couple [WO2F(OH)2(H2O)]⁻(aq)/[WOF(OH)4]²⁻(aq) by ωB97M-V/SMD//B3LYP-D4 with 12 explicit outer waters (remark: the method's mean absolute error on like measurements is 0.19 V) => standard half-cell reduction potential versus SHE -0.97 V
the aqueous half-reaction [TiCl3(OH)(H2O)2] + e⁻ ⇌ [TiCl3(OH)(H2O)2]⁻ by r2SCAN-D4/SMD//B3LYP-D4 with 12 explicit outer waters (remark: the method's mean absolute error on like measurements is 0.30 V) => standard half-cell reduction potential versus SHE -0.40 V
the aqueous half-reaction [WOF3(H2O)2] + e⁻ ⇌ [WF3(OH)2(H2O)]⁻ by PBE0-D3(BJ)/SMD//B3LYP-D4 with no outer waters and a literature proton hydration energy (remark: the same calculation in ωB97M-V/SMD missed its lab check; the method's mean absolute error on like measurements is 0.38 V; a species may have a lower form) => standard half-cell reduction potential versus SHE -1.07 V
redox couple [SnCl2(OH)2(H2O)2] + 2 H⁺ + 2 e⁻ ⇌ [SnCl2(H2O)] + 3 H2O (aq) by DLPNO-CCSD(T)/CBS//B3LYP-D4 plus ωB97M-V/SMD solvation with no outer waters (remark: the same calculation in ωB97M-V/SMD missed its lab check; the method's mean absolute error on like measurements is 0.29 V) => standard half-cell reduction potential versus SHE 0.44 V
half-cell reaction [Cu(C5H8NO2)(H2O)3]⁺(aq) + e⁻ ⇌ [Cu(C5H8NO2)(H2O)](aq) + 2 H2O in water, ligand, in any protonation state: L-prolinate by r2SCAN-D4/SMD//B3LYP-D4 with 12 explicit outer waters (remark: the method's mean absolute error on like measurements is 0.30 V) => standard half-cell reduction potential versus SHE -0.40 V
aqueous [TiCl(OH)(H2O)4]²⁺/[TiCl(H2O)5]²⁺ redox pair with addition of one H⁺ by ωB97M-V/C-PCM//B3LYP-D4 with no outer waters (remark: the same calculation in ωB97M-V/SMD missed its lab check) => standard half-cell reduction potential versus SHE 0.77 V
the aqueous half-reaction [Cu(C4H4O5)(H2O)5] + e⁻ ⇌ [Cu(C4H4O5)(H2O)3]⁻ + 2 H2O, ligand, in any protonation state: L-malate by LC-ωPBE-D3(BJ)/SMD//B3LYP-D4 with no outer waters and a literature proton hydration energy (remark: the same calculation in ωB97M-V/SMD missed its lab check; the method's mean absolute error on like measurements is 0.44 V) => standard half-cell reduction potential versus SHE 0.35 V